Calculated properties

monoclinic FeTaTe₂ (space group P2₁/c); r2SCAN+rVV10; volume per atom 24 A^3/atom
TiV3Fe4 (space group P4/mmm); r²SCAN; volume-specific absorption cross-section σ_abs/V of a small sphere in H₂O (400–700 nm) 11 μm²/μm³; volume-specific absorption cross-section σ_abs/V of a small sphere in H₂O (700–1350 nm) 5.8 μm²/μm³
cubic CuCo₄GaSe₈ (space group F4̄3m); r2SCAN shifted to the HSE06 gap; refractive index extrapolated to infinite wavelength 3.73; optical permittivity ε_opt 13.9; refractive index at a wavelength of 589 nm 4.92; optical absorption edge at 1 μm⁻¹ (direct transitions only) 1.56 eV; calculated onset–gap separation (E_onset − E_gap) 0.61 eV; optical absorption edge at 10 μm⁻¹ (direct transitions only) 1.74 eV
monoclinic TlAgIrF₆ (space group C2); HSE06; largest magnitude of the magnetisation integrated over one Ir-centred atomic sphere 0.54 μB